Calculated properties

| compound | case | theory | remark | result |
|---|---|---|---|---|
| W (110), bare | reaction HfCl4 → HfCl3* + Cl* at a full inhibitor layer of 1-hexyne (bound by BuCCH → C6H9* + ½ H2; 5.4 per nm²), less one molecule per cell,, 1.48 nm² supercell, gas pressure 10 Pa | transition-state theory on optB88-vdW//r²SCAN+rVV10 | not checked against measurements; from a constrained structure, not a true saddle; other bonds change too; the product can fall back, so it assumes a further step that takes 1 s; the top may be a constrained point on the way into the layer; with estimated vibrations | log10 of the site-normalised net rate (s⁻¹) at 150 °C, parallel reactions not considered -14.4; log10 of the site-normalised net rate (s⁻¹) at 250 °C, parallel reactions not considered -14.4; log10 of the site-normalised net rate (s⁻¹) at 350 °C, parallel reactions not considered -14.3 |
| bare Mo(110) | reaction Mo(CO)6 → Mo(CO)5* + CO* at a full inhibitor layer of trimethoxy(propyl)silane (bound by Si(nPr)(OMe)3 → SiC5H13O2* + CH2O* + ½ H2; 2.0 per nm²), 1.54 nm² cell, gas at 10 Pa | transition-state theory on optB88-vdW//r²SCAN+rVV10 | not checked against measurements; from a constrained structure, not a true saddle; other bonds change too; the inhibitors move aside, over an unknown barrier; the top may be a constrained point on the way into the layer; with estimated vibrations | log10 of the site-normalised net rate (s⁻¹) at 150 °C, parallel reactions not considered -5.3; log10 of the site-normalised net rate (s⁻¹) at 250 °C, parallel reactions not considered -4.4; log10 of the site-normalised net rate (s⁻¹) at 350 °C, parallel reactions not considered -3.7 |
| amorphous HfO₂ film surface with an areal OH density of 6.7/nm² | reaction C5H13O3Si* + H2 → C5H14O3Si + H* at a full inhibitor layer of trimethoxy(propyl)silane (bound by Si(nPr)(OMe)3 + H* → SiC5H13O2* + CH4O; 2.5 per nm²), 1.19 nm² supercell, gas pressure 10 Pa | transition-state theory on ωB97M-V//r²SCAN+rVV10 | r2SCAN+rVV10 missed its lab check on layers' densities and losses; a higher saddle may lie on the way; an approximate top, which may be no true saddle; an unconfirmed saddle; one patch of a glass that a learned potential made; the loss may only thin the layer; the reference surface relaxed to a lower form; the saddle may be that of another motion; with estimated vibrations | log10 of the site-normalised net rate (s⁻¹) at 150 °C, parallel reactions not considered -21.7; log10 of the site-normalised net rate (s⁻¹) at 250 °C, parallel reactions not considered -15.5; log10 of the site-normalised net rate (s⁻¹) at 350 °C, parallel reactions not considered -11.6; log10 of the site-normalised net rate (s⁻¹) at 450 °C, parallel reactions not considered -9.4 |
| β-Si3N4(0001) with 6.0 OH and 6.0 NH per nm² | reaction O-H* + HfCp2Cl2 → O-Hf(C5H5)2Cl* + HCl (HfCp2Cl2 = dichlorobis(cyclopentadienyl)hafnium), 1.50 nm² cell, gas at 10 Pa | transition-state theory on rev-vdW-DF2//r²SCAN+rVV10 | this method missed its lab check on sticking probabilities; the saddle may be that of another motion; the slab has a lower form | log10 of the site-normalised net rate (s⁻¹) at 150 °C, parallel reactions not considered -3.9; log10 of the site-normalised net rate (s⁻¹) at 250 °C, parallel reactions not considered -3.3; log10 of the site-normalised net rate (s⁻¹) at 350 °C, parallel reactions not considered -3.0; log10 of the site-normalised net rate (s⁻¹) at 450 °C, parallel reactions not considered -2.7 |